DFT results

formula; functional; remark; result
interstitial Cr inside the layer in free-standing monolayer 2H-MoS2; r2SCAN+rVV10; "the same atoms are lower as another defect; not checked against measurements"; ΔH_f(q = 0) vs bcc Cr 3.96 eV
free-standing 2H-WS₂ monolayer with an adsorbed Cu atom; r2SCAN+rVV10; not checked against measurements; neutral defect formation energy referenced to fcc Cu 2.68 eV
In_Se defect in a free-standing 2H-WSe₂ monolayer; rev-vdW-DF2; "a lower bound, as the guest's own compounds aren't counted; not checked against measurements"; "formation energy of the neutral defect (W-rich, In from solid In) 2.23 eV; formation energy of the neutral defect (Se-rich, In from solid In) 2.97 eV"